an intermediate of the gas-phase silylation RhCl(CO)2 + SiHCl3 → Rh(SiCl3)(CO)2 + HCl, singlet, whose only reacting bonds are the old Rh-Cl and the new Rh-Si, off the path
functional: r2SCAN-D4//ωB97X-D3(BJ)
remark: not checked against measurements
enthalpy at 298 K with respect to the infinitely separated reactants: -76.7 kJ/mol

OH-terminated amorphous HfO2 (6.7 OH nm⁻²), reaction O-H* + Mo(C6H6)2 → O-Mo(C6H6)(C6H6·H)*, supercell area of 1.19 nm²
functional: rev-vdW-DF2//r2SCAN+rVV10
remark: not checked against measurements; a structure isn't fully relaxed; one patch of a glass that a learned potential made
reaction energy to the adsorbed products, relative to the separated reactants: 0.00 eV

aqueous cleavage of the Si-N bond of SiF3-NHSiH3 (a cluster model of silicon nitride) by NH2OH (by its O), 3 additional explicit water molecules, 1 M etchant, associative mechanism
functional: ωB97M-V/SMD//B3LYP-D4
remark: this method missed its lab check; the change with temperature is unreliable; another path, with a much lower barrier, may be taken instead; ωB97M-V's Si-N barriers are far below those from measured etch rates
Gibbs free energy barrier at 80 °C (largest rise from the reactants or any preceding minimum): 38.0 kJ/mol
base-10 logarithm of the per-bond Eyring rate in s⁻¹ at 80 °C and an etchant concentration of 1 mol L⁻¹: 7.2

gas-phase reaction SiH2I2 + HCOOH → SiH2IOCHO + HI
functional: transition-state theory with Eckart tunneling on r2SCAN-D4//ωB97X-D3(BJ)
remark: the same calculation in ωB97M-V missed its lab check on rates
log10 of the high-pressure-limit rate constant (cm³ molecule⁻¹ s⁻¹) at 100 °C: -23.0
log10 of the high-pressure-limit rate constant (cm³ molecule⁻¹ s⁻¹) at 200 °C: -21.3
log10 of the high-pressure-limit rate constant (cm³ molecule⁻¹ s⁻¹) at 300 °C: -20.1
log10 of the high-pressure-limit rate constant (cm³ molecule⁻¹ s⁻¹) at 400 °C: -19.2